First-principles data

| Crystal | Symmetry | Case | Method | Remark | Result |
|---|---|---|---|---|---|
| CaLaFeSnO₆ | Pc | Cl on the O site (Cl_O) (site 6 of 6), 1 in 24 | r²SCAN | not the ground state | cell spin magnetic moment 19 μ_B; largest atomic spin magnetic moment 4.024 μ_B |
| monoclinic silver carbonate | - | Ni on the C site (Ni_C), 1 in 6 | r²SCAN+rVV10 | doubtful: the moment doesn't fit the electron count, so bands are partly filled on this k-mesh | cell spin magnetic moment 3.254 μ_B; largest atomic spin magnetic moment 1.872 μ_B |
| rubidium tetracyanoborate (RbBC₄N₄) | I4₁/a | Si on the B site (Si_B), 1 in 4 | BEEF-vdW | - | cell spin magnetic moment 1 μ_B; largest atomic spin magnetic moment 0.165 μ_B |
| lanthanum oxyorthosilicate (La₂SiO₅) | P2₁/c | Sr on the La site (Sr_La) (7-fold site), 1 in 8 | r²SCAN+D3(BJ)-ATM | - | cell spin magnetic moment 1 μ_B; largest atomic spin magnetic moment 0.712 μ_B |
| cubic yttria | - | W on the Y site (W_Y) (site 2 of 2), 1 in 16 | r²SCAN | - | cell spin magnetic moment 3 μ_B |
| Ag₂HgGeS₃Te | Cm | P on the Te site (P_Te), 1 in 4 | r²SCAN | doubtful: the moment doesn't fit the electron count, so bands are partly filled on this k-mesh | cell spin magnetic moment 0.886 μ_B; largest atomic spin magnetic moment 0.186 μ_B |
| alpha-nickel molybdate | C2/m | Ga on the Ni site (Ga_Ni) (site 1 of 2), 1 in 4 | r²SCAN | - | cell spin magnetic moment 5 μ_B; largest atomic spin magnetic moment 1.651 μ_B |
| K2NiF4-type Ca2SiO4 | I4/mmm | W substituting for Ca, 1 in 10 | vdW-DF2 | - | cell spin magnetic moment 2 μ_B; largest atomic spin magnetic moment 1.498 μ_B |
| AcOH | R-3m | N on the O site (N_O), 1 in 8 | TM | - | cell spin magnetic moment 1 μ_B |
| Cd3Zn5Se4Te4 | R3m | Br substituting for Se (site 2 of 4), 25% Br | HSE12s | doubtful | cell spin magnetic moment 0.125 μ_B; largest atomic spin magnetic moment 0.059 μ_B |
| AuHS | Aem2 | neutral S-on-Au antisite, 48-atom cell | TASK | doubtful | cell spin magnetic moment 0.107 μ_B; largest atomic spin magnetic moment 0.029 μ_B |
| SrAl₂As₂ | P6₃/mmc | neutral vacancy on the As sublattice (V_As), 40-atom cell | GGA-PBEsol | doubtful: the moment doesn't fit the electron count, so bands are partly filled on this k-mesh | cell spin magnetic moment 0.556 μ_B; largest atomic spin magnetic moment 0.041 μ_B |
| MgZnSe₂ | P1 | In on the Zn site (In_Zn) (site 2 of 3), 1 in 6 | LDA | doubtful | cell spin magnetic moment 0.232 μ_B; largest atomic spin magnetic moment 0.050 μ_B |
| Rb2Co2NiS4 | Fmmm | Pd substituting for Ni, 1 in 4 | r²SCANh | - | cell spin magnetic moment 8 μ_B |
| CrIr2Rh | I-4m2 | neutral Cr-on-Rh antisite, 32-atom cell | r²SCAN | doubtful | cell spin magnetic moment 16.11 μ_B |
| Sn₂S₃Se | P3m1 | Bi on the Se site (Bi_Se) (site 2 of 2), 25% Bi | LDA | doubtful | cell spin magnetic moment 0.139 μ_B; largest atomic spin magnetic moment 0.032 μ_B |
| LiBaBO3 | P21/c | Zn substituting for B, 12.5% Zn | r²SCAN | - | cell spin magnetic moment 1 μ_B; largest atomic spin magnetic moment 0.313 μ_B |
| Ba2AuInO4 | P4/mmm | neutral Ba vacancy, 32-atom cell | r²SCAN+rVV10 | doubtful: the moment doesn't fit the electron count, so bands are partly filled on this k-mesh | cell spin magnetic moment 1.778 μ_B; largest atomic spin magnetic moment 0.160 μ_B |
| FrMnSb | P4/nmm | Ge substituting for Sb, 1 in 8 | GAM | - | cell spin magnetic moment 0.928 μ_B; largest atomic spin magnetic moment 4.198 μ_B |
| MgTiTa₂O₈ | C2 | Nb on the Ti site (Nb_Ti), 1 in 4 | GGA-PBEsol | doubtful: the moment doesn't fit the electron count, so bands are partly filled on this k-mesh | cell spin magnetic moment 0.624 μ_B; largest atomic spin magnetic moment 0.132 μ_B |
| K2NaMnCl6 | I4/m | neutral Cl interstitial, 30-atom cell | GGA-PBEsol | doubtful: this method may have relaxed the cell to another structure than the given one | cell spin magnetic moment 11 μ_B |
| antifluorite magnesium germanide | - | Ta on the Mg site (Ta_Mg), 1 in 32 | vdW-DF | doubtful: the moment doesn't fit the electron count, so bands are partly filled on this k-mesh | cell spin magnetic moment 1.296 μ_B; largest atomic spin magnetic moment 0.757 μ_B |
| pseudobrookite magnesium dititanate | - | In on the Ti site (In_Ti), 1 in 12 | optPBE-vdW | - | cell spin magnetic moment 0.999 μ_B; largest atomic spin magnetic moment 0.433 μ_B |
| Al₆P₅As | C222 | Ge on the Al site (Ge_Al) (next to 4 P), 4.17% Ge | r²SCAN | doubtful | cell spin magnetic moment 0.250 μ_B; largest atomic spin magnetic moment 0.033 μ_B |